Task: estimate the PET-OMAD-S (machine-learned potential) result for MgS$_2$TeZn$_2$ [Imm2, #44] (-1.6% uniaxial strain along [100]).
Answer: isotropic average of the lattice thermal conductivity tensor at 300 K 8.585 W m-1 K-1 and isotopically pure lattice thermal conductivity κ$_{pure}$ at 300 K, averaged over x, y and z 8.928 W m-1 K-1

Q: What does r²SCAN give for Mo$_2$Rh [Fd-3m, #227]?
A: The atomic volume is 15.6 Å3/atom.

Task: estimate the TM result for Sb5AlN3P3 [P3m1] (on the lattice of In5AlN3P3).
Answer: DOS near E$_F$ (about ±0.4 eV) 0.346 states/eV per atom

Task: estimate the HSE06 result for Pb$_2$SeSnTe$_3$Zn [Pm, #6].
Answer: hole effective mass (harmonic mean over directions) 0.185 m0 and ΔE$_{mix}$ vs. Amm2 Pb$_3$ZnSeTe$_3$ and Amm2 Sn$_3$ZnSeTe$_3$ -0.536 meV/atom

Q: What does SG4 give for NbW$_4$ [I4/m, #87]?
A: The calculated band gap is 0.00 eV.

Task: estimate the HSE06+BSE result for Ca$_4$O$_3$Te [Pm-3m, #221].
Answer: n at 589 nm including e–h interaction 2.362

Task: estimate the SevenNet-l3i5 (machine-learned potential) result for LaLuS$_2$ [R-3m, #166].
Answer: elastic tensor component C$_{44}$ 65.92 GPa, polycrystalline Poisson's ratio ν (Hill average) 0.329, isotropic aggregate V$_P$ 4.650 km s⁻¹, transverse elastic wave velocity in the polycrystal 2.347 km s⁻¹ and elastic-constant Debye temperature T$_D$ 278.5 K

Task: estimate the PBEsol result for Ba$_2$CdMgSe$_6$Zn$_2$ [C2/m, #12] (+1.6% biaxial strain in the (010) plane).
Answer: E$_{strain}$ 2.436 meV/atom and direction-averaged in-plane stress σ$_{ip}$ (positive for tension) 0.951 GPa

Q: What does PET-MAD-S 1.6 (machine-learned potential) give for Cl$_4$I$_2$KNa [P-1, #2]?
A: The shear modulus (VRH average) is 4.88 GPa, the Young's modulus E in the Hill approximation is 12.84 GPa, the Γ-point frequency of the computational cell's topmost phonon branch is 263.8 1/cm, the polycrystalline Poisson's ratio ν (Hill average) is 0.315, the isotropic aggregate V$_P$ is 2.544 km s⁻¹ and the transverse elastic wave velocity in the polycrystal is 1.323 km s⁻¹.

Q: What does HSE06 give for CdZn3Hg2S5Se [Cm] (on the lattice of MgZn3Hg2S5Se)?
A: The mean NN distance is 2.419 Å and the mean distance d$_{avg}$ of the 4 nearest atoms from the Cd site is 2.555 Å.

Q: What does SevenNet-l3i5 (machine-learned potential) give for BBaCdFO$_3$ [P-6, #174]?
A: The atomic volume is 15.6 Å3/atom.

Q: What does r2SCAN+rVV10 give for Bi$_2$S$_3$Sb$_2$Te$_3$ [R-3m, #166] (+2.25% shear strain between [1-100] and [0001])?
A: The calculated band gap is 0.00 eV.

When SnO2 (P42/mnm) is measured, the band gap is 3.5 eV (n-type electrode).
Q: What does r2SCAN+D3(BJ) give for SnO2 [Ibam]?
A: The calculated band gap is 2.08 eV.

Task: estimate the LDA result for Br$_3$Cs$_2$FH$_2$ [Fmm2, #42] (remark: doubtful).
Answer: hole effective mass (harmonic mean over directions) 0.862 m0

Q: What does MS2 give for BaBiO$_6$Pt [P312, #149] (+1% uniaxial strain along [11-20])?
A: The DOS near E$_F$ (about ±0.2 eV) is 0.876 states/eV per atom.

Q: What does MACE-MPA-0 (machine-learned potential) give for CaMgGa2Al [I-4m2] (remark: without LO-TO splitting)?
A: The highest-frequency Γ mode without LO–TO splitting is 247 1/cm.